DFT results

Task: estimate the r2SCAN+rVV10 result for TiTeSe (P2/m).
Answer: CIELAB lightness L* 66, redness (a*) 4, b* 2 and C* 5

Task: estimate the r2SCAN+rVV10 result for the 121Sb Mössbauer spectrum of CsKTlSb (Amm2).
Answer: δIS (Sb, rel. to InSb) 0.05 mm/s, electric quadrupole interaction parameter eQV_zz for antimony -3.42 mm/s, electric field gradient Vzz at Sb 7.80 ×10²¹ V/m² and η of the EFG at Sb 0.14